Simulation summary

rev-vdW-DF2 gives the band of the bend of CH bonded to two C (mixed with the rock of CH3 bonded to O; the 2nd highest in wavenumber of 7 such; 2 modes per cell) at the reacting site after the step O-H* + SiPh(OMe)3 → O-SiPh(OMe)2* + MeOH on hydroxylated (101) face of α-cristobalite SiO2 with 4.9 OH nm⁻² present as single silanols (1.6 nm² cell) (remark: such values missed their lab check in r2SCAN+rVV10; the product may have lower forms) a mean harmonic wavenumber weighted by IR intensity of 1171 cm^-1.
DFT-PBEsol predicts that the band of the antisymmetric C-H stretch of CH2 bonded to C and N (one mode per cell) at the reacting site after the step Si-H* + Hf(NEtMe)4 → Si-Hf(NEtMe)3* + HNEtMe on H–Si(100)(2×1) with one Si–H bond per dimer atom (1.2 nm² cell) (remark: the product may have lower forms) has an ω_harm of 2865 cm^-1.